Relaxed structures from a DFT study of CH2C adsorbed on Al-terminated Al3Ti(110) precovered with 10.7 C per nm²

They can include metastable forms and reference structures, such as a clean host or a free molecule. Learned potentials proposed many of the starting structures, and made any amorphous part.

A slab (Al66C17H2Ti18), relaxed in rev-vdW-DF2 with the first 48 atoms held:
103
Lattice="10.842 0 0 -2.7105 12.9145 0 0 0 25" pbc="T T F"
Al 1.355 2.152 6
Al 4.066 2.152 6
Al 6.776 2.152 6
Al 9.487 2.152 6
Al -1.355 6.457 6
Al 1.355 6.457 6
Al 4.066 6.457 6
Al 6.776 6.457 6
Al -1.355 10.762 6
Al 1.355 10.762 6
Al 4.066 10.762 6
Al 6.776 10.762 6
Al 0 0 7.355
Ti 2.711 0 7.355
Al 5.421 0 7.355
Ti 8.132 0 7.355
Ti 0 4.305 7.355
Al 2.71 4.305 7.355
Ti 5.421 4.305 7.355
Al 8.132 4.305 7.355
Al 0 8.61 7.355
Ti 2.711 8.61 7.355
Al 5.421 8.61 7.355
Ti 8.131 8.61 7.355
Al 1.355 2.152 8.71
Al 4.066 2.152 8.71
Al 6.776 2.152 8.71
Al 9.487 2.152 8.71
Al -1.355 6.457 8.71
Al 1.355 6.457 8.71
Al 4.066 6.457 8.71
Al 6.776 6.457 8.71
Al -1.355 10.762 8.71
Al 1.355 10.762 8.71
Al 4.066 10.762 8.71
Al 6.776 10.762 8.71
Ti 0 0 10.066
Al 2.711 0 10.066
Ti 5.421 0 10.066
Al 8.132 0 10.066
Al 0 4.305 10.066
Ti 2.71 4.305 10.066
Al 5.421 4.305 10.066
Ti 8.132 4.305 10.066
Ti 0 8.61 10.066
Al 2.711 8.61 10.066
Ti 5.421 8.61 10.066
Al 8.131 8.61 10.066
Al 6.663 2.07 11.273
Al 4.071 2.253 11.302
Al -1.426 10.808 11.339
Al 6.677 10.819 11.319
Al 1.328 6.422 11.445
Al 1.282 10.7 11.434
Al 3.99 10.703 11.405
Al 1.453 2.055 11.5
Al 9.424 2.131 11.512
Al 6.679 6.534 11.455
Al 9.425 6.529 11.467
C 9.444 4.274 11.617
Al 4.024 6.682 11.551
Al 4.788 0.05 12.631
Ti 5.725 4.192 12.692
Al 2.814 4.451 12.843
Al -0.118 8.557 12.807
Ti 8.111 8.93 12.794
Ti 4.935 12.781 12.801
C 3.184 1.306 12.873
Al 7.683 12.828 12.935
Ti 0.171 4.077 13.004
Al 5.218 8.812 13.03
C 8.975 1.317 13.35
C -1.419 10.442 13.348
Al 8.392 4.695 13.419
C 1.25 5.66 13.429
C 6.675 5.769 13.431
C 9.217 7.168 13.403
Ti -0.482 12.415 13.393
C 3.918 7.469 13.543
C 4.379 10.765 13.618
Ti 2.569 9.633 13.673
C 1.375 11.305 13.682
Al 7.321 2.246 13.938
C 4.303 4.127 14.135
C 6.006 0.792 14.202
Al 1.881 2.102 14.178
Al 4.537 2.178 14.214
C 6.783 8.899 14.244
Al 2.24 7.06 14.268
Al 4.921 5.989 14.414
Al 6.296 10.769 14.405
Al 7.526 7.147 14.526
C 0.747 0.521 14.599
C 0.915 8.434 14.597
Al 10.149 2.027 14.71
Al -0.228 6.558 14.675
C 9.838 4.061 14.755
Al 3.106 11.861 14.821
Al 0.072 10.201 14.872
Al -2.225 11.528 15.281
C -0.676 5.017 15.903
H 0.234 4.719 16.456
H 9.358 5.149 16.641

A slab (Al66C17H2Ti18), relaxed in rev-vdW-DF2 with the first 48 atoms held:
103
Lattice="10.842 0 0 -2.7105 12.9145 0 0 0 25" pbc="T T F"
Al 1.355 2.152 6
Al 4.066 2.152 6
Al 6.776 2.152 6
Al 9.487 2.152 6
Al -1.355 6.457 6
Al 1.355 6.457 6
Al 4.066 6.457 6
Al 6.776 6.457 6
Al -1.355 10.762 6
Al 1.355 10.762 6
Al 4.066 10.762 6
Al 6.776 10.762 6
Al 0 0 7.355
Ti 2.711 0 7.355
Al 5.421 0 7.355
Ti 8.132 0 7.355
Ti 0 4.305 7.355
Al 2.71 4.305 7.355
Ti 5.421 4.305 7.355
Al 8.132 4.305 7.355
Al 0 8.61 7.355
Ti 2.711 8.61 7.355
Al 5.421 8.61 7.355
Ti 8.131 8.61 7.355
Al 1.355 2.152 8.71
Al 4.066 2.152 8.71
Al 6.776 2.152 8.71
Al 9.487 2.152 8.71
Al -1.355 6.457 8.71
Al 1.355 6.457 8.71
Al 4.066 6.457 8.71
Al 6.776 6.457 8.71
Al -1.355 10.762 8.71
Al 1.355 10.762 8.71
Al 4.066 10.762 8.71
Al 6.776 10.762 8.71
Ti 0 0 10.066
Al 2.711 0 10.066
Ti 5.421 0 10.066
Al 8.132 0 10.066
Al 0 4.305 10.066
Ti 2.71 4.305 10.066
Al 5.421 4.305 10.066
Ti 8.132 4.305 10.066
Ti 0 8.61 10.066
Al 2.711 8.61 10.066
Ti 5.421 8.61 10.066
Al 8.131 8.61 10.066
Al 6.662 2.057 11.29
Al 4.067 2.256 11.297
Al -1.449 10.78 11.335
Al 6.681 10.813 11.327
Al 1.262 10.768 11.399
Al 4.001 10.752 11.374
Al 1.447 2.053 11.502
Al 9.4 2.096 11.528
Al 1.323 6.409 11.463
Al 6.673 6.519 11.472
Al 9.408 6.496 11.47
Al 4.016 6.626 11.532
C 9.431 4.25 11.635
Al 4.811 0.083 12.597
Ti 5.693 4.164 12.697
Al 2.774 4.385 12.829
Ti 8.105 8.893 12.796
Ti 5.009 12.787 12.781
C 3.183 1.302 12.871
Al -0.146 8.559 12.851
Al 7.706 12.846 12.932
Al 5.247 8.738 13.013
Ti 0.095 3.965 13.075
Ti 2.589 9.28 13.245
C -1.383 10.374 13.349
Ti -0.458 12.382 13.304
C 9.038 1.357 13.438
Al 8.304 4.536 13.432
C 1.256 5.597 13.374
C 6.684 5.736 13.448
C 9.252 7.221 13.38
C 3.857 7.427 13.517
C 4.372 10.64 13.533
C 1.407 11.286 13.51
Al 7.293 2.168 13.959
C 4.265 4.09 14.118
C 5.992 0.722 14.228
Al 1.84 2.024 14.191
Al 4.52 2.138 14.24
C 6.781 8.828 14.269
Al 4.89 5.967 14.385
Al 2.199 6.941 14.391
Al 6.25 10.699 14.397
Al -0.36 6.173 14.499
Al 7.59 7.083 14.532
C 1.067 8.504 14.489
C 0.804 0.353 14.575
Al 3.068 11.712 14.58
C 9.809 4.252 14.789
Al 0.234 10.227 14.814
Al 10.193 1.799 14.969
Al -2.184 11.346 15.167
C 9.647 3.397 16.047
H 8.665 3.429 16.549
H -0.422 3.623 16.802

A slab (Al66C17H2Ti18), relaxed in rev-vdW-DF2 with the first 48 atoms held:
103
Lattice="10.842 0 0 -2.7105 12.9145 0 0 0 25" pbc="T T F"
Al 1.355 2.152 6
Al 4.066 2.152 6
Al 6.776 2.152 6
Al 9.487 2.152 6
Al -1.355 6.457 6
Al 1.355 6.457 6
Al 4.066 6.457 6
Al 6.776 6.457 6
Al -1.355 10.762 6
Al 1.355 10.762 6
Al 4.066 10.762 6
Al 6.776 10.762 6
Al 0 0 7.355
Ti 2.711 0 7.355
Al 5.421 0 7.355
Ti 8.132 0 7.355
Ti 0 4.305 7.355
Al 2.71 4.305 7.355
Ti 5.421 4.305 7.355
Al 8.132 4.305 7.355
Al 0 8.61 7.355
Ti 2.711 8.61 7.355
Al 5.421 8.61 7.355
Ti 8.131 8.61 7.355
Al 1.355 2.152 8.71
Al 4.066 2.152 8.71
Al 6.776 2.152 8.71
Al 9.487 2.152 8.71
Al -1.355 6.457 8.71
Al 1.355 6.457 8.71
Al 4.066 6.457 8.71
Al 6.776 6.457 8.71
Al -1.355 10.762 8.71
Al 1.355 10.762 8.71
Al 4.066 10.762 8.71
Al 6.776 10.762 8.71
Ti 0 0 10.066
Al 2.711 0 10.066
Ti 5.421 0 10.066
Al 8.132 0 10.066
Al 0 4.305 10.066
Ti 2.71 4.305 10.066
Al 5.421 4.305 10.066
Ti 8.132 4.305 10.066
Ti 0 8.61 10.066
Al 2.711 8.61 10.066
Ti 5.421 8.61 10.066
Al 8.131 8.61 10.066
Al 6.669 2.076 11.271
Al 4.083 2.278 11.3
Al -1.426 10.773 11.327
Al 6.673 10.808 11.327
Al 1.331 6.461 11.408
Al 6.684 6.544 11.446
Al 3.985 10.682 11.424
Al 1.448 2.075 11.482
Al 9.422 2.138 11.519
Al 9.431 6.547 11.512
Al 1.284 10.68 11.473
C 9.447 4.3 11.587
Al 4.028 6.714 11.56
Al 4.803 0.083 12.642
Ti 5.719 4.211 12.686
Al 2.838 4.493 12.838
Ti 8.151 8.912 12.823
Ti 4.922 12.765 12.8
C 3.208 1.359 12.877
Ti 0.2 4.111 12.943
Al -0.078 8.543 12.936
Al 7.644 12.841 12.938
Al 5.19 8.823 13.066
Ti -0.528 12.502 13.225
C 1.252 5.718 13.344
C -1.423 10.475 13.348
C 8.94 1.321 13.362
Al 8.365 4.601 13.401
C 6.712 5.775 13.409
C 9.307 7.184 13.483
C 3.886 7.479 13.579
C 4.378 10.786 13.644
C 1.365 11.353 13.607
Al 7.284 2.232 13.935
Ti 2.534 9.689 13.852
C 4.317 4.17 14.145
C 5.971 0.82 14.239
Al 1.887 2.151 14.154
Al 4.524 2.219 14.24
Al 2.159 7.109 14.233
C 6.789 8.877 14.24
Al 4.949 6.026 14.412
Al 6.326 10.761 14.408
C 0.743 0.582 14.542
Al 7.573 7.123 14.547
Al 10.147 2.132 14.649
C 9.883 4.108 14.636
Al -0.346 6.039 14.679
C 1.005 8.62 14.856
Al 0.076 10.408 14.869
Al 3.104 11.906 14.864
Al -2.204 11.615 15.265
C 0.469 7.539 15.848
H -0.447 7.868 16.376
H 1.196 7.318 16.653

A slab (Al66C17H2Ti18), relaxed in rev-vdW-DF2 with the first 48 atoms held:
103
Lattice="10.842 0 0 -2.7105 12.9145 0 0 0 25" pbc="T T F"
Al 1.355 2.152 6
Al 4.066 2.152 6
Al 6.776 2.152 6
Al 9.487 2.152 6
Al -1.355 6.457 6
Al 1.355 6.457 6
Al 4.066 6.457 6
Al 6.776 6.457 6
Al -1.355 10.762 6
Al 1.355 10.762 6
Al 4.066 10.762 6
Al 6.776 10.762 6
Al 0 0 7.355
Ti 2.711 0 7.355
Al 5.421 0 7.355
Ti 8.132 0 7.355
Ti 0 4.305 7.355
Al 2.71 4.305 7.355
Ti 5.421 4.305 7.355
Al 8.132 4.305 7.355
Al 0 8.61 7.355
Ti 2.711 8.61 7.355
Al 5.421 8.61 7.355
Ti 8.131 8.61 7.355
Al 1.355 2.152 8.71
Al 4.066 2.152 8.71
Al 6.776 2.152 8.71
Al 9.487 2.152 8.71
Al -1.355 6.457 8.71
Al 1.355 6.457 8.71
Al 4.066 6.457 8.71
Al 6.776 6.457 8.71
Al -1.355 10.762 8.71
Al 1.355 10.762 8.71
Al 4.066 10.762 8.71
Al 6.776 10.762 8.71
Ti 0 0 10.066
Al 2.711 0 10.066
Ti 5.421 0 10.066
Al 8.132 0 10.066
Al 0 4.305 10.066
Ti 2.71 4.305 10.066
Al 5.421 4.305 10.066
Ti 8.132 4.305 10.066
Ti 0 8.61 10.066
Al 2.711 8.61 10.066
Ti 5.421 8.61 10.066
Al 8.131 8.61 10.066
Al 6.649 2.053 11.284
Al 4.05 2.231 11.304
Al -1.43 10.806 11.35
Al 6.704 10.836 11.338
Al 1.268 10.757 11.401
Al 4.013 10.763 11.379
Al 1.434 2.024 11.471
Al 9.376 2.106 11.54
Al 1.332 6.412 11.46
Al 6.674 6.527 11.472
Al 9.414 6.51 11.459
Al 4.022 6.626 11.535
C 9.443 4.249 11.606
Al 4.788 0.058 12.596
Ti 5.691 4.167 12.696
Al 2.8 4.373 12.815
Al -0.14 8.539 12.85
Ti 8.12 8.898 12.782
Ti 5.026 12.816 12.792
C 3.154 1.26 12.879
Ti 0.122 3.973 13.035
Al 5.275 8.742 13.012
Al 7.714 12.91 13.073
Ti 2.602 9.25 13.23
C -1.336 10.323 13.339
Al 8.314 4.596 13.412
C 1.286 5.579 13.366
C 9.242 7.191 13.389
C 9.049 1.421 13.488
C 6.666 5.749 13.451
C 3.89 7.426 13.516
C 4.369 10.632 13.517
C 1.418 11.255 13.534
Ti -0.46 12.335 13.479
Al 7.255 2.197 13.938
Al 1.761 1.985 14.131
C 4.269 4.07 14.13
C 5.99 0.718 14.211
Al 4.492 2.119 14.223
C 6.816 8.878 14.28
Al 4.889 5.951 14.41
Al 2.243 6.905 14.391
Al 6.206 10.735 14.386
Al -0.332 6.162 14.487
Al 7.566 7.107 14.528
C 1.077 8.43 14.485
Al 3.084 11.707 14.577
C 9.799 4.316 14.713
C 0.895 0.237 14.788
Al 0.312 10.158 14.857
Al 9.917 2.382 15.011
Al -2.18 11.042 15.099
C 0.092 0.868 15.941
H 10.166 0.182 16.36
H 0.743 1.184 16.773

A slab (Al66C17H2Ti18), relaxed in rev-vdW-DF2 with the first 48 atoms held:
103
Lattice="10.842 0 0 -2.7105 12.9145 0 0 0 25" pbc="T T F"
Al 1.355 2.152 6
Al 4.066 2.152 6
Al 6.776 2.152 6
Al 9.487 2.152 6
Al -1.355 6.457 6
Al 1.355 6.457 6
Al 4.066 6.457 6
Al 6.776 6.457 6
Al -1.355 10.762 6
Al 1.355 10.762 6
Al 4.066 10.762 6
Al 6.776 10.762 6
Al 0 0 7.355
Ti 2.711 0 7.355
Al 5.421 0 7.355
Ti 8.132 0 7.355
Ti 0 4.305 7.355
Al 2.71 4.305 7.355
Ti 5.421 4.305 7.355
Al 8.132 4.305 7.355
Al 0 8.61 7.355
Ti 2.711 8.61 7.355
Al 5.421 8.61 7.355
Ti 8.131 8.61 7.355
Al 1.355 2.152 8.71
Al 4.066 2.152 8.71
Al 6.776 2.152 8.71
Al 9.487 2.152 8.71
Al -1.355 6.457 8.71
Al 1.355 6.457 8.71
Al 4.066 6.457 8.71
Al 6.776 6.457 8.71
Al -1.355 10.762 8.71
Al 1.355 10.762 8.71
Al 4.066 10.762 8.71
Al 6.776 10.762 8.71
Ti 0 0 10.066
Al 2.711 0 10.066
Ti 5.421 0 10.066
Al 8.132 0 10.066
Al 0 4.305 10.066
Ti 2.71 4.305 10.066
Al 5.421 4.305 10.066
Ti 8.132 4.305 10.066
Ti 0 8.61 10.066
Al 2.711 8.61 10.066
Ti 5.421 8.61 10.066
Al 8.131 8.61 10.066
Al 6.649 2.06 11.289
Al 4.045 2.24 11.291
Al -1.48 10.794 11.32
Al 6.639 10.821 11.31
Al 9.397 6.468 11.425
Al 3.962 10.747 11.38
Al 1.234 10.755 11.383
Al 1.42 2.054 11.528
Al 1.303 6.382 11.482
Al 6.641 6.517 11.469
Al 3.984 6.587 11.51
Al 9.4 2.113 11.568
C 9.456 4.234 11.704
Al 4.79 0.047 12.591
Ti 5.616 4.151 12.694
Al -0.252 8.619 12.744
C 3.155 1.255 12.84
Al 2.682 4.317 12.8
Ti 8.002 8.945 12.778
Ti 4.965 12.78 12.797
Al 7.685 12.791 12.915
Al 5.192 8.733 13.008
C 9.117 7.269 13.245
Ti 2.514 9.223 13.208
C -1.433 10.37 13.335
Ti -0.458 12.32 13.318
Ti -0.023 3.961 13.371
Al 8.205 4.635 13.397
C 1.213 5.528 13.417
C 6.565 5.754 13.448
C 9.023 1.346 13.476
C 3.793 7.425 13.473
C 4.317 10.61 13.512
C 1.371 11.216 13.535
Al 7.259 2.18 13.931
C 4.183 4.055 14.097
C 5.98 0.69 14.213
Al 1.906 1.958 14.241
Al 4.505 2.102 14.254
C 6.717 8.826 14.287
Al 4.785 5.943 14.373
Al -0.358 6.48 14.4
Al 2.198 6.884 14.407
Al 6.18 10.696 14.405
Al 7.535 7.086 14.472
C 0.868 8.314 14.459
C 0.817 0.29 14.595
Al 3.034 11.674 14.584
Al 0.182 10.126 14.829
Al 10.284 1.688 14.885
C 9.563 4.761 14.856
Al -2.214 11.268 15.157
C 9.991 3.63 15.702
H 9.124 3.14 16.213
H -0.077 3.835 16.458

A slab (Al66C15Ti18), relaxed in rev-vdW-DF2 with the first 48 atoms held:
99
Lattice="10.842 0 0 -2.7105 12.9145 0 0 0 25" pbc="T T F"
Al 1.355 2.152 6
Al 4.066 2.152 6
Al 6.776 2.152 6
Al 9.487 2.152 6
Al -1.355 6.457 6
Al 1.355 6.457 6
Al 4.066 6.457 6
Al 6.776 6.457 6
Al -1.355 10.762 6
Al 1.355 10.762 6
Al 4.066 10.762 6
Al 6.776 10.762 6
Al 0 0 7.355
Ti 2.711 0 7.355
Al 5.421 0 7.355
Ti 8.132 0 7.355
Ti 0 4.305 7.355
Al 2.71 4.305 7.355
Ti 5.421 4.305 7.355
Al 8.132 4.305 7.355
Al 0 8.61 7.355
Ti 2.711 8.61 7.355
Al 5.421 8.61 7.355
Ti 8.131 8.61 7.355
Al 1.355 2.152 8.71
Al 4.066 2.152 8.71
Al 6.776 2.152 8.71
Al 9.487 2.152 8.71
Al -1.355 6.457 8.71
Al 1.355 6.457 8.71
Al 4.066 6.457 8.71
Al 6.776 6.457 8.71
Al -1.355 10.762 8.71
Al 1.355 10.762 8.71
Al 4.066 10.762 8.71
Al 6.776 10.762 8.71
Ti 0 0 10.066
Al 2.711 0 10.066
Ti 5.421 0 10.066
Al 8.132 0 10.066
Al 0 4.305 10.066
Ti 2.71 4.305 10.066
Al 5.421 4.305 10.066
Ti 8.132 4.305 10.066
Ti 0 8.61 10.066
Al 2.711 8.61 10.066
Ti 5.421 8.61 10.066
Al 8.131 8.61 10.066
Al 6.67 2.063 11.299
Al 4.078 2.253 11.309
Al -1.462 10.783 11.309
Al 6.657 10.821 11.313
Al 9.41 6.464 11.379
Al 1.265 10.765 11.387
Al 3.984 10.761 11.385
Al 1.447 2.056 11.502
Al 9.396 2.096 11.519
Al 1.306 6.371 11.505
Al 6.672 6.512 11.495
Al 3.998 6.598 11.538
C 9.454 4.226 11.638
Al 4.851 0.056 12.608
Ti 5.727 4.182 12.71
Al -0.204 8.646 12.735
Al 2.74 4.322 12.845
Ti 8.033 8.932 12.764
Ti 5.023 12.799 12.801
C 3.239 1.276 12.902
Al 7.73 12.801 12.916
Al 5.243 8.723 13.037
Ti 0.069 3.904 13.126
C 9.17 7.291 13.177
Ti 2.572 9.237 13.21
C -1.37 10.35 13.319
Ti -0.419 12.345 13.255
C 9.111 1.338 13.442
Al 8.354 4.639 13.436
C 1.185 5.506 13.497
C 6.685 5.755 13.517
C 3.847 7.412 13.522
C 4.358 10.6 13.515
C 1.428 11.231 13.539
Al 7.384 2.203 13.979
C 4.259 4.08 14.103
C 6.065 0.713 14.212
Al 1.877 1.967 14.206
Al 4.577 2.131 14.235
C 6.78 8.834 14.309
Al 4.881 5.952 14.394
Al -0.361 6.543 14.392
Al 2.223 6.888 14.409
C 0.907 8.324 14.45
Al 6.215 10.695 14.41
C 0.864 0.25 14.528
Al 7.656 7.111 14.567
Al 3.094 11.686 14.597
Al 0.238 10.142 14.809
Al 10.309 1.725 14.95
Al -2.157 11.248 15.107
